| compound | symmetry | case | functional | remark | result |
|---|---|---|---|---|---|
| Sc$_4$CSeS$_2$ | #2 | biaxial ε$_∥$ = +1.2%, (001) plane | DFT (PBEsol) | - | electronic density of states near the Fermi level (within about 0.4 eV) 0.332 states/eV per atom; strain energy per atom 3.133 meV atom⁻¹; ⟨σ$_∥$⟩ (tension positive) 2.489 GPa |
| Co$_4$FePtNi$_{12}$ | #2 | - | MACE-MPA-0 (machine-learned potential) | - | cell volume per atom 11.3 A^3/atom |
| CoGe$_2$F$_6$ | #2 | in the unit cell of CrGe$_2$F$_6$ | GW (G₀W₀@HSE06) | - | calculated energy band gap 6.73 eV |
| Ti$_4$MoGeSi$_2$ | #65 | - | HISS | doubtful: it includes the strain energy of another functional's geometry | energy relative to the ordered Imm2 structure -80.47 meV atom⁻¹ |